Calculated properties

[DFT-r2SCAN] In2Ga13Al9N15P9 (space group Cm), middle pair: shortest In–In distance = 4.023 Å